Simulation summary

SiCl4 adsorbed on chlorinated α-Al2O3(0001), with 5.1 terminal Cl and 5.1 bridging OH per nm², coverage 0.73 per nm², intact; HSE06-D3//r²SCAN+rVV10 (remark: not checked against measurements); adsorption energy (negative if bound) -0.32 eV
SiHCl3 on F- and NH-terminated β-Si3N4(0001) (6.0 and 6.0 per nm², respectively), coverage 0.67 per nm², intact; HSE06-D3//r²SCAN+rVV10 (remark: not checked against measurements); adsorption energy (negative if bound) -0.51 eV
clean p(2×2) Ge(100) with tilted (buckled) surface dimers and adsorbed HCl, coverage 0.78 per nm², intact; RPA+rSE@PBEsol//r²SCAN+rVV10 (remark: not checked against measurements; probably bound too strongly, as single excitations are large; at best metastable, as a reacted form is lower in r2SCAN+rVV10); adsorption energy (negative if bound) -0.28 eV
POF3/Rh(211); RPBE//rev-vdW-DF2 (remark: the same calculation in rev-vdW-DF2 missed its lab check; some starts fell apart, so it may be short-lived); adsorption energy E_ads (negative = bound) 0.06 eV; formation energy with H2O(g), PH3(g), HF(g) and H2(g) as reference species -1.17 eV
atomic O on GaN(0001) with OH on 75% and H2O on 25% of the top Ga atoms, coverage 0.95 per nm²; ωB97M-V//r²SCAN+rVV10 (remark: not checked against measurements; the slab has an unscreened polarization field; the surface is metastable, as it has a lower form; a bond of the surface opens); adsorption energy (negative if bound) -1.83 eV; adsorption energy referenced to half a gas-phase O2 molecule 0.84 eV
Mo(CO)6 on the 2×1 reconstructed Si(100) surface terminated by one Cl per dimer atom, coverage 0.85 per nm², intact; HSE06-D3//r²SCAN+rVV10 (remark: not checked against measurements); adsorption energy (negative if bound) -0.38 eV
N2 on Al/Ir-terminated IrAl(110); r²SCAN+rVV10//rev-vdW-DF2 (remark: the same calculation in rev-vdW-DF2 missed its lab check); adsorption energy E_ads (negative = bound) -0.71 eV; ΔEf [NH3(g)/H2(g) reference] 1.28 eV
HfCl4 on bare tetragonal rutile SnO2(110), coverage 0.78 per nm², intact; HSE06-D3//r²SCAN+rVV10 (remark: not checked against measurements; partly dissociated, with a bond stretched by over 18%; depends on the slab's thickness; at best metastable, as a reacted form is lower in r2SCAN+rVV10); adsorption energy (negative if bound) -3.46 eV